First-principles data

crystal & case & theory & remark & result \\
\hline
amorphous SiO$_2$ surface with Si-CH$_3$ species at an areal density of 4.1 nm⁻² & Si atom (in Cl3Si; bonded to 3 Cl, and to O of the surface) of reacted SiCl4 (split into Cl3Si (on O) and Cl (on Si)), adsorption density 0.69 nm⁻² & HSE06 ΔSCF on r2SCAN+rVV10 geometries & its lab check passed, but had no case like this; one small patch, and a learned potential made the glass; other products may be lower & core-level Si 2p3/2 binding energy (from the vacuum level of the adsorbate-free surface, calibrated to one measured line) 108.72 eV; core-level Si 2p3/2 binding-energy shift (relative to the substrate's own line) 0.62 eV \\
clean Si(100)-p(2×2) with buckled dimers & surface Si atom (bonded to 3 Si, and to F of the adsorbate; 0.3 Å below the adsorbate-free surface's top heavy atom; one of 2 alike) beside reacted XeF2 (split into Xe (with no bond to the surface) and 2 × F (on Si)), adsorption density 0.85 nm⁻² & r2SCAN ΔSCF on r2SCAN+rVV10 geometries & its lab check passed, but had no case like this; other products may be lower & core-level Si 2p3/2 binding energy (from the vacuum level of the adsorbate-free surface, calibrated to one measured line) 105.27 eV; core-level Si 2p3/2 binding-energy shift (relative to the substrate's own line) 1.02 eV; initial-state part of the Si 2p3/2 shift (relative to the substrate's own line) 0.60 eV; final-state (screening) part of the Si 2p3/2 shift (relative to the substrate's own line) 0.42 eV \\